Simulation summary

## O-site F in amorphous In-Zn mixed oxide ([In]:[Zn] = 5:1), for EF at the conduction band minimum and ½F2 and ½O2 reservoirs, at the oxygen site formerly bound to indium at 2.04, 2.06 and 2.08 Å
r2SCAN results
remark: a learned potential made the glass; not checked against measurements; one site in one model; a lower form of another sort isn't counted
formation energy (charge +1): -1.77 eV

## F_i defect in amorphous In-Zn oxide, cation ratio In:Zn = 1:2, fluoride site at q = -1, bond lengths F–Zn 2.03 Å, F–In 2.33 and 2.36 Å, Fermi level at the CBM, relative to ½F2
HSE06 results
remark: a learned potential made the glass; not checked against measurements; one site in one model
formation energy (charge -1): -2.80 eV

## Rh self-adatom on fcc Rh(331), ideal bulk termination
PBEsol results
remark: not checked against measurements
formation energy (against the bulk): 0.59 eV

## fluorine incorporated in place of oxygen in an amorphous oxide of In, Ga and Zn in the atomic ratio 1:2:1, original site bonds O–Ga 1.84 Å, O–Zn 1.92 Å, O–In 2.10 Å, EF = E_CBM, chemical potentials from ½F2 and ½O2
DD-PBE0 results
remark: a learned potential made the glass; not checked against measurements; one site in one model
formation energy (charge +1): -0.06 eV
formation energy (charge -1): 0.00 eV

## one Cl atom replacing one O atom in a-InGaZnO4 cooled at a rate of 3 K ps⁻¹, O site, original bond lengths Ga–O 1.85 Å, Zn–O 1.96 Å, In–O 2.16 and 2.38 Å, EF at the CBM, referenced to ½Cl2 and ½O2
HSE06 results
remark: a learned potential made the glass; not checked against measurements; one site in one model
formation energy (charge +1): 3.04 eV
formation energy (charge -1): 4.53 eV

## Ir(Me-amd) adsorbed on Si-terminated IrSi(011) (axes b < a < c), Me-amd: N,N'-dimethylacetamidinate
r2SCAN+rVV10//rev-vdW-DF2 results
remark: the same calculation in rev-vdW-DF2 missed its lab check
formation energy (against Ir(s), CH4(g), NH3(g) and H2(g)): 3.67 eV

## Ta((CH3)3CNH)(NH) adsorbed on N-terminated ε-TaN(10-11)
r2SCAN+rVV10//rev-vdW-DF2 results
remark: the same calculation in rev-vdW-DF2 missed its lab check
formation energy (against Ta(s), CH4(g), NH3(g) and H2(g)): 0.12 eV

## ring-C6 adsorbed on Ir(111), ring-C6: a ring of bare carbon atoms
r2SCAN+rVV10//rev-vdW-DF2 results
remark: the same calculation in rev-vdW-DF2 missed its lab check
formation energy (against CH4(g) and H2(g)): 10.93 eV

## cyclo[C(CH2CH3)(SiI)CHCHCHCH] adsorbed on Ni/Si-terminated NiSi(111)
optB88-vdW//rev-vdW-DF2 results
remark: the same calculation in rev-vdW-DF2 missed its lab check
formation energy (against CH4(g), SiH4(g), HI(g) and H2(g)): 4.27 eV

## Cl interstitial in 2:1:1 (In:Ga:Zn) amorphous In-Ga-Zn oxide, at a site where it rests at charge -1 as a chloride ion, with Cl bonded to Zn at 2.31 Å, In at 2.71 Å, In at 2.88 Å, In at 2.98 Å, Fermi level at the conduction band minimum, against ½Cl2
r2SCAN results
remark: a learned potential made the glass; not checked against measurements; one site in one model
formation energy (charge -1): -1.55 eV

## CH3NC(CH2)NCH2 on Ru(10-11)
rev-vdW-DF2 results
remark: this method missed its lab check
formation energy (against CH4(g), NH3(g) and H2(g)): 2.95 eV

## Rh(PF3)4 on Si-terminated RhSi(011) (MnP prototype, axes b < a < c)
RPBE//rev-vdW-DF2 results
remark: the same calculation in rev-vdW-DF2 missed its lab check; some starts fell apart, so it may be short-lived
formation energy (against Rh(s), HF(g), PH3(g) and H2(g)): -4.67 eV

## CHC(CH)N adsorbed on Si-terminated CoSi2(111) precovered with 16.1 Si per nm², 1.12 nm² cell
r2SCAN+rVV10//rev-vdW-DF2 results
remark: the same calculation in rev-vdW-DF2 missed its lab check on clean surfaces
formation energy (against CH4(g), NH3(g) and H2(g)): 6.25 eV
change in adsorption energy from the clean surface (positive if weaker): 1.50 eV

## O interstitial in 3:2:1 (In:Ga:Zn) amorphous In-Ga-Zn oxide, at a site where it rests at charge 0 as a peroxide ion, with O bonded to In at 2.14 Å, In at 2.14 Å, and O bonded to Zn at 1.96 Å, In at 2.24 Å, Zn at 2.30 Å, Fermi level at the conduction band minimum, against ½O2
DD-PBE0 results
remark: a learned potential made the glass; not checked against measurements, and a related check on crystals missed; one site in one model
formation energy (charge 0): 1.20 eV
formation energy (charge -2): -1.66 eV

## extra O atom at an interstitial site near the amorphous SiO2/amorphous InGaZnO4 interface, site in a-InGaZnO4 at 1.1 Å from interface no. 2, bound to 3 In in the +2 state and to 1 Ga plus 2 Zn in the -2 state, Fermi energy at the a-InGaZnO4 valence band edge, vs. O2 molecules
r2SCAN results
remark: one site in one model; the defect moves or rebonds away from this site; not checked against measurements
formation energy (charge +1): 0.38 eV
formation energy (charge 0): 0.66 eV

## adsorbed Cu(CH3N(CH3)CH2C(CH3)O) on Cu(111)
r2SCAN+rVV10//rev-vdW-DF2 results
remark: the same calculation in rev-vdW-DF2 missed its lab check
formation energy (against Cu(s), CH4(g), H2O(g), NH3(g) and H2(g)): 5.23 eV

## F interstitial in amorphous Ga2O3, site where it relaxes to a fluoride ion in charge state -1, F coordinated to two Ga atoms at 1.89 and 2.07 Å, EF at the CBM, relative to ½F2
DD-PBE0 results
remark: a learned potential made the glass; not checked against measurements; one site in one model
formation energy (charge -1): -4.24 eV

## O_i defect in amorphous In-Ga oxide, cation ratio In:Ga = 1:2, averaged over sites, EF = CBM, ½O2 reference
DD-PBE0 results
remark: a learned potential made the glass; not checked against measurements, and a related check on crystals missed
formation energy (charge 0): 1.03 eV
formation energy (charge -2): -2.27 eV

## F_i defect in amorphous Ga-Zn oxide, cation ratio Ga:Zn = 1:2, fluoride site at q = -1, bond lengths F–Ga 1.95 Å, F–Zn 2.09 and 2.41 Å, Fermi level at the CBM, relative to ½F2
HSE06 (relaxed in HSE06) results
remark: a learned potential made the glass; not checked against measurements; one site in one model
formation energy (charge -1): -3.72 eV

## Al2O3/Si(001) interface with a nearby oxygen vacancy, 0.2 Å into the amorphous Al2O3 from interface 1, the upper (001) face of Si against Al2O3, at a site bonded to 1 Al + 2 Si, Fermi level at the VBM of Si, against O2 molecules
HISS results
remark: one site in one model; not checked against measurements
formation energy (charge 0): 4.78 eV

## extra O atom at an interstitial site near the amorphous HfO2/amorphous In3GaZn2O8 interface, 1.8 Å into the amorphous In3GaZn2O8 from interface 1, bonded to 1 Hf + 1 O at charge +2, bonded to 1 Hf + 2 Zn at charge -2, Fermi level at the VBM of amorphous In3GaZn2O8, against O2 molecules
HISS results
remark: one site in one model; not checked against measurements
formation energy (charge 0): 0.64 eV

## oxygen vacancy near the a-Al2O3/a-In3GaZn2O8 interface, depth 6.7 Å in a-In3GaZn2O8 from interface 2, site with 4 In bonds, Fermi level at the a-In3GaZn2O8 valence-band maximum, referenced to O2 molecules
r2SCAN results
remark: one site in one model; the defect moves or rebonds away from this site; not converged with the cell's size; a lower structure may be missing; not checked against measurements
formation energy (charge +2): -0.97 eV

## CH3C(O)CHC(CH2)O on Co(0001)
optB88-vdW//rev-vdW-DF2 results
remark: the same calculation in rev-vdW-DF2 missed its lab check
formation energy (against CH4(g), H2O(g) and H2(g)): 4.41 eV

## Al(acac) adsorbed on Al/Ir-terminated IrAl(110), acac: acetylacetonate
rev-vdW-DF2 results
remark: this method missed its lab check
formation energy (against Al(s), CH4(g), H2O(g) and H2(g)): 1.58 eV